Calculated properties

formula  case  theory  remark  result
α-cristobalite SiO2(101) with 4.9 single silanols per nm²  reaction O-Si(SiCl3)Cl2* + OH → O-Si(SiCl3)Cl(OH)* + Cl (ligand's substitution by a radical; following O-H* + Si2Cl6 → O-Si(SiCl3)Cl2* + HCl; the grafted Si is bonded to one O of the surface; SiCl3 = trichlorosilyl), 1.63 nm² cell  r2SCAN+rVV10  -  ΔZPE‡ relative to the adsorbed pre-reaction complex 0.01 eV; ZPE contribution to the barrier height measured from the separated reactants 0.08 eV; ΔZPE_ads (pre-reaction state) 0.07 eV; zero-point vibrational energy (ZPVE) correction to the energy of reaction, from separated reactants to separated products 0.11 eV
hydroxylated monoclinic HfO2 (-111) with terminal and bridging OH densities of 2.3 and 2.3 nm⁻² respectively  reaction O-H* + NbF5 → O-NbF4* + HF (first ligand exchange), in-plane supercell area of 1.31 nm²  HSE06-D3(BJ)//r2SCAN+rVV10  r2SCAN+rVV10 missed its lab check on barriers  ΔE‡ relative to separated reactants -2.50 eV; reverse energy barrier from the product state before desorption 0.03 eV